Calculated properties

Task: estimate the one-shot HSE06 on r²SCAN+rVV10 orbitals and geometries result for an unsupported 8-cation-layer Hf0.5Zr0.5O2 (-111) slab cleaved from the monoclinic P21/c phase (interleaved Hf and Zr planes, each face modified by 4 replacement(s) of one O with 2 F per 44 Å² cell) (remark: this method missed its lab check; the k-mesh can miss a band edge).
Answer: IE from the bulk valence band edge (two-face mean) 10.32 eV

Q: What does one-shot HSE06 on r²SCAN+rVV10 orbitals and geometries give for an unsupported (010) thin film of brookite-phase TiO2 with 6 cation layers (planes indexed using lattice constants 9.2, 5.4, 5.1 Å, after adsorption of 2 HF on each face of the 47 Å² cell) (remark: not checked against measurements; sensitive to the arrangement of H; the k-mesh can miss a band edge)?
A: The E_vac − E_VBM at the surface with the higher E_vac is 9.07 eV and the depth of the valence band maximum below the lower of the two surface vacuum levels is 8.69 eV.